First-principles data

Q: What does r²SCAN+SOC give for a neutral Mo vacancy (next to 6 Mo and 2 V) in VMo8 in I4/mmm (27-atom cell)?
A: The density of states within about 0.4 eV of the Fermi level is 0.700 states/eV per atom.

Task: estimate the PBEsol result for indium replacing magnesium in Mg₂Ni₃As in P6₃/mmc (1 in 12).
Answer: density of states within about 0.4 eV of the Fermi level 0.518 states/eV per atom

Task: estimate the r²SCAN-L result for a neutral niobium vacancy (site 2 of 2) in Ca₂Nb₃O₈ in C2/m (26-atom cell) (remark: doubtful: a missing or small moment may come from starting with too little spin, or none).
Answer: density of states within about 0.4 eV of the Fermi level 0.105 states/eV per atom

Task: estimate the PBEsol result for rock-salt InP in Fm-3m.
Answer: density of states within about 0.4 eV of the Fermi level 0.482 states/eV per atom

Task: estimate the r2SCAN result for sodium replacing strontium in SrIrRh₂Ga₄ in R3̄m (1 in 4).
Answer: density of states within about 0.4 eV of the Fermi level 0.348 states/eV per atom

Q: What does r²SCAN+rVV10 give for V5Al in C2/m?
A: The density of states within about 0.4 eV of the Fermi level is 0.982 states/eV per atom.

Q: What does vdW-DF2 give for magnesium replacing zinc (next to 3 Pt and 5 Zn) in Ca₃Pt₄Zn₇ in P1̄ (1 in 14)?
A: The density of states within about 0.4 eV of the Fermi level is 0.382 states/eV per atom.

Task: estimate the MS2 result for Mg2InGa in P4/mmm.
Answer: density of states within about 0.4 eV of the Fermi level 0.367 states/eV per atom

Task: estimate the r2SCAN result for a neutral gallium vacancy in Mg₄Au₃Ga in P4/mmm (32-atom cell).
Answer: density of states within about 0.4 eV of the Fermi level 0.256 states/eV per atom

Q: What does vdW-DF-cx give for tungsten replacing molybdenum (next to 2 Mo and 6 V) in V₃Mo₄ in R3̄ (1 in 16)?
A: The density of states within about 0.4 eV of the Fermi level is 0.749 states/eV per atom.

Task: estimate the HISS result for Al substituting for Si (site 2 of 3) in Ru7Ge2Si5 in P4/mmm (20% Al).
Answer: density of states within about 0.4 eV of the Fermi level 0.143 states/eV per atom

Q: What does PBEsol give for a neutral Au-on-Ag antisite in AuAgCuIn3 in C2/m (36-atom cell)?
A: The density of states within about 0.4 eV of the Fermi level is 0.338 states/eV per atom.

Task: estimate the PBEsol result for a neutral Hf-on-Ru antisite in HfRuNiSi2 in I-4m2 (25-atom cell).
Answer: density of states within about 0.4 eV of the Fermi level 0.487 states/eV per atom

Q: What does PBEsol give for silver replacing palladium (next to 2 Co and 10 Pd) in CoPd₇ in Fm3̄m (1 in 28)?
A: The density of states within about 0.4 eV of the Fermi level is 1.432 states/eV per atom, the spin polarisation near the Fermi level is -40.96 %, the net spin moment of the cell is 18.13 μB and the largest spin moment on one atom is 2.197 μB.

Task: estimate the r2SCAN result for a neutral Hf vacancy (12-fold site) in Hf2Zr2O in P4/mmm (40-atom cell).
Answer: density of states within about 0.4 eV of the Fermi level 0.753 states/eV per atom

Task: estimate the HSE06 result for MnPd₅As in P4/mmm.
Answer: density of states within about 0.4 eV of the Fermi level 0.227 states/eV per atom, spin polarisation near the Fermi level 22.55 % and largest spin moment on one atom 4.546 μB

Task: estimate the HSE06 result for a neutral S vacancy in InAlS2 in I4/mcm (32-atom cell).
Answer: density of states within about 0.4 eV of the Fermi level 0.046 states/eV per atom

Q: What does r²SCAN+rVV10 give for Sb substituting for Sn in TiSn2S6 in P-31m (25% Sb)?
A: The density of states within about 0.4 eV of the Fermi level is 0.185 states/eV per atom.

Q: What does optPBE-vdW give for a neutral magnesium-on-yttrium antisite defect in MgLa₂Y in C2/m (32-atom cell)?
A: The density of states within about 0.4 eV of the Fermi level is 1.311 states/eV per atom.

Q: What does r2SCAN give for lanthanum replacing gadolinium in GdSn₃ in P4/mmm (1 in 8)?
A: The density of states within about 0.4 eV of the Fermi level is 0.506 states/eV per atom, the spin polarisation near the Fermi level is -0.91 %, the net spin moment of the cell is 7.001 μB and the largest spin moment on one atom is 7.205 μB.

Q: What does PBEsol give for a neutral niobium-on-tungsten antisite defect (next to 6 Ge and 4 Si) in Nb₂W₂Ge₃Si₅ in Pmm2 (24-atom cell)?
A: The density of states within about 0.4 eV of the Fermi level is 0.272 states/eV per atom.

Task: estimate the r2SCAN result for Ni₄AuAgIn₆ in P2/m.
Answer: density of states within about 0.4 eV of the Fermi level 0.440 states/eV per atom

Q: What does optPBE-vdW give for a neutral Ir vacancy (12-fold site) in CrIr2 in P-62m (27-atom cell)?
A: The density of states within about 0.4 eV of the Fermi level is 1.029 states/eV per atom.

Task: estimate the HSE12s result for a neutral gallium vacancy in InGa₂Te₄ in I4̄ (35-atom cell).
Answer: density of states within about 0.4 eV of the Fermi level 0.252 states/eV per atom